| compound | case | functional | remark | result |
|---|---|---|---|---|
| the reaction CH2CH2I* → CH2ICH* + H* on W(110) | - | harmonic transition-state theory on optB88-vdW//rev-vdW-DF2 | the same calculation in rev-vdW-DF2 missed its lab check on barriers; the path may rise further; only an estimate, as no saddle converged | log10 of the rate constant of the forward reaction in s⁻¹ at 200 °C 12.6; log10 of the rate constant of the forward reaction in s⁻¹ at 300 °C 12.8; log10 of the rate constant of the forward reaction in s⁻¹ at 400 °C 12.9; log10 of the reverse rate constant in s⁻¹ at 300 °C, per site at unit coverages 9.6 |
| *CCHCHCCHCHCH₂CO + *O → *CCHCHCCHCHCHCO + *OH on Rh(211) | - | harmonic transition-state theory on rev-vdW-DF2 | this method missed its lab check on barriers | base-10 logarithm of the per-site forward rate constant in s⁻¹ at 200 °C and unit coverages -0.5; base-10 logarithm of the per-site forward rate constant in s⁻¹ at 300 °C and unit coverages 1.9; base-10 logarithm of the per-site forward rate constant in s⁻¹ at 400 °C and unit coverages 3.6; log10 of the reverse rate constant in s⁻¹ at 300 °C, per site at unit coverages -0.2 |
| reaction Mo(CH2CHCH2)Cp(CO)2* + H* → Mo(CH2CHCH2)(CO)2* + CpH* on Mo(321) | - | harmonic transition-state theory on RPBE//rev-vdW-DF2 | the barrier may be far too high, as the path may not begin at the reactant's lowest pose; only an estimate, as no saddle converged | base-10 logarithm of the per-site forward rate constant in s⁻¹ at 200 °C and unit coverages -10.2; base-10 logarithm of the per-site forward rate constant in s⁻¹ at 300 °C and unit coverages -5.9; base-10 logarithm of the per-site forward rate constant in s⁻¹ at 400 °C and unit coverages -2.8; log10 of the reverse rate constant in s⁻¹ at 300 °C, per site at unit coverages -13.8 |
| reaction Ti(CH3)(Cp)* → Ti(CH3)* + (Cp)* on Al-terminated Al3Ti(110) | - | harmonic transition-state theory on RPBE//rev-vdW-DF2 | the saddle has no imaginary mode on a rigid slab; a much lower path may exist; DFT didn't follow the whole path | log10 of the rate constant of the forward reaction in s⁻¹ at 200 °C -2.0; log10 of the rate constant of the forward reaction in s⁻¹ at 300 °C 1.0; log10 of the rate constant of the forward reaction in s⁻¹ at 400 °C 3.1; log10 of the reverse rate constant in s⁻¹ at 300 °C, per site at unit coverages 10.3 |
| loss of one H atom from adsorbed CH₂C(CH)OH to the Ni(111) surface, leaving CH₂C(CH)O* and H* | - | harmonic transition-state theory on rev-vdW-DF2 | this method missed its lab check on barriers | log10 of the rate constant of the forward reaction in s⁻¹ at 200 °C 4.4; log10 of the rate constant of the forward reaction in s⁻¹ at 300 °C 5.9; log10 of the rate constant of the forward reaction in s⁻¹ at 400 °C 7.0; log10 of the reverse rate constant in s⁻¹ at 300 °C, per site at unit coverages 6.3 |
| the reaction Al(CH3CH(CH2)CH3)2* + Ta(CH3)3Cl2* → Al(CH3CH(CH2)CH3)2Cl* + Ta(CH3)3Cl* on Al-terminated Al3Ta(110) | - | harmonic transition-state theory on r2SCAN+rVV10//rev-vdW-DF2 | the same calculation in rev-vdW-DF2 missed its lab check on barriers; an adsorbed state has a lower form, perhaps behind a barrier; a lower minimum lies just before the saddle; further bonds break past the saddle | base-10 logarithm of the per-site forward rate constant in s⁻¹ at 200 °C and unit coverages 13.0; base-10 logarithm of the per-site forward rate constant in s⁻¹ at 300 °C and unit coverages 13.1; base-10 logarithm of the per-site forward rate constant in s⁻¹ at 400 °C and unit coverages 13.1 |
| reaction Ti(CH3CH(CH2)CH3)CpCl2* → Ti(CH3C(CH2)CH3)CpCl2* + H* on Al-terminated γ-TiAl(110) | - | harmonic transition-state theory on rev-vdW-DF2 | this method missed its lab check on barriers; the barrier may be too low, as DFT didn't follow the whole path; the barrier may be far too high, as the path may not begin at the reactant's lowest pose | log10 of the rate constant of the forward reaction in s⁻¹ at 200 °C 3.5; log10 of the rate constant of the forward reaction in s⁻¹ at 300 °C 5.1; log10 of the rate constant of the forward reaction in s⁻¹ at 400 °C 6.3; log10 of the reverse rate constant in s⁻¹ at 300 °C, per site at unit coverages 6.8 |
| SiCl₂SiCl₃* → SiCl₃* + SiCl₂* on hex. MoSi₂(10-11) (Si-term.) | - | harmonic transition-state theory on optB88-vdW//rev-vdW-DF2 | the same calculation in rev-vdW-DF2 missed its lab check on barriers | log10 of the rate constant of the forward reaction in s⁻¹ at 200 °C 8.5; log10 of the rate constant of the forward reaction in s⁻¹ at 300 °C 9.2; log10 of the rate constant of the forward reaction in s⁻¹ at 400 °C 9.7; log10 of the reverse rate constant in s⁻¹ at 300 °C, per site at unit coverages 2.7 |
| the reaction AlH2I* → AlHI* + H* on Al/Ni-terminated NiAl(110) | - | harmonic transition-state theory on rev-vdW-DF2 | this method missed its lab check on barriers | log10 of the rate constant of the forward reaction in s⁻¹ at 200 °C 13.0; log10 of the rate constant of the forward reaction in s⁻¹ at 300 °C 13.1; log10 of the rate constant of the forward reaction in s⁻¹ at 400 °C 13.1; log10 of the reverse rate constant in s⁻¹ at 300 °C, per site at unit coverages 10.5; log10 of the reaction probability per incident gas molecule at 300 °C 0.0 |
| the reaction C2H2* → 2 CH* on Si-terminated MnP-type RhSi(011) (axes b < a < c) | - | harmonic transition-state theory on optB88-vdW//rev-vdW-DF2 | the same calculation in rev-vdW-DF2 missed its lab check on barriers | log10 of the rate constant of the forward reaction in s⁻¹ at 200 °C -12.8; log10 of the rate constant of the forward reaction in s⁻¹ at 300 °C -8.2; log10 of the rate constant of the forward reaction in s⁻¹ at 400 °C -5.0; log10 of the reverse rate constant in s⁻¹ at 300 °C, per site at unit coverages 6.0; log10 of the reaction probability per incident gas molecule at 300 °C -7.4 |
| elementary step Si₂H₆(ads) + Br(ads) → SiH₃SiH₂(ads) + HBr(ads) on tetragonal WSi₂(112) with Si termination | - | harmonic transition-state theory on r2SCAN+rVV10//rev-vdW-DF2 | the same calculation in rev-vdW-DF2 missed its lab check on barriers; a lower path, on which other bonds change too, may exist | base-10 logarithm of the per-site forward rate constant in s⁻¹ at 200 °C and unit coverages -1.0; base-10 logarithm of the per-site forward rate constant in s⁻¹ at 300 °C and unit coverages 1.2; base-10 logarithm of the per-site forward rate constant in s⁻¹ at 400 °C and unit coverages 2.8; log10 of the reverse rate constant in s⁻¹ at 300 °C, per site at unit coverages 6.7 |
| reaction Mo(N(CH3)2)* + H* → Mo* + HN(CH3)2* on Mo/N-terminated β-Mo2N(001) | - | harmonic transition-state theory on optB88-vdW//rev-vdW-DF2 | the same calculation in rev-vdW-DF2 missed its lab check on barriers; the saddle is only one stage's, and another may be higher; DFT didn't follow the whole path | base-10 logarithm of the per-site forward rate constant in s⁻¹ at 200 °C and unit coverages -1.3; base-10 logarithm of the per-site forward rate constant in s⁻¹ at 300 °C and unit coverages 1.4; base-10 logarithm of the per-site forward rate constant in s⁻¹ at 400 °C and unit coverages 3.3; log10 of the reverse rate constant in s⁻¹ at 300 °C, per site at unit coverages 7.3 |
| cleavage of the Co–CH₃N(CH₂)CH₂CH₂N(CH₃)CH₃ bond in adsorbed Co(CH₃N(CH₂)CH₂CH₂N(CH₃)CH₃)Cl₂, yielding CoCl₂* + CH₃N(CH₂)CH₂CH₂N(CH₃)CH₃*, on Co/Si-terminated CoSi(100) | - | harmonic transition-state theory on optB88-vdW//rev-vdW-DF2 | the same calculation in rev-vdW-DF2 missed its lab check on barriers; no saddle, as the path falls straight to the products | log10 of the rate constant of the forward reaction in s⁻¹ at 200 °C 13.0; log10 of the rate constant of the forward reaction in s⁻¹ at 300 °C 13.1; log10 of the rate constant of the forward reaction in s⁻¹ at 400 °C 13.1; log10 of the reverse rate constant in s⁻¹ at 300 °C, per site at unit coverages 10.1 |
| dissociation of adsorbed CH₂N into adsorbed HCN and H on the Ni/Si-terminated NiSi(111) surface | - | harmonic transition-state theory on rev-vdW-DF2 | this method missed its lab check on barriers | log10 of the rate constant of the forward reaction in s⁻¹ at 200 °C -0.1; log10 of the rate constant of the forward reaction in s⁻¹ at 300 °C 2.3; log10 of the rate constant of the forward reaction in s⁻¹ at 400 °C 3.9; log10 of the reverse rate constant in s⁻¹ at 300 °C, per site at unit coverages 0.7 |
| the reaction Ru(chd)(CO)* → Ru(CO)* + chd* on Ru(0001) | chd: 1,3-cyclohexadiene | harmonic transition-state theory on r2SCAN+rVV10//rev-vdW-DF2 | the same calculation in rev-vdW-DF2 missed its lab check on barriers; close to its periodic image, so may depend on the cell's size; DFT didn't follow the whole path | log10 of the rate constant of the forward reaction in s⁻¹ at 200 °C 3.9; log10 of the rate constant of the forward reaction in s⁻¹ at 300 °C 5.5; log10 of the rate constant of the forward reaction in s⁻¹ at 400 °C 6.6; log10 of the reverse rate constant in s⁻¹ at 300 °C, per site at unit coverages 6.4 |
| *CHCHCHCCCHO + *O → *CCHCHCCCHO + *OH on Ir(211) | - | harmonic transition-state theory on r2SCAN+rVV10//rev-vdW-DF2 | the same calculation in rev-vdW-DF2 missed its lab check on barriers | base-10 logarithm of the per-site forward rate constant in s⁻¹ at 200 °C and unit coverages -3.6; base-10 logarithm of the per-site forward rate constant in s⁻¹ at 300 °C and unit coverages -0.8; base-10 logarithm of the per-site forward rate constant in s⁻¹ at 400 °C and unit coverages 1.3; log10 of the reverse rate constant in s⁻¹ at 300 °C, per site at unit coverages -2.7 |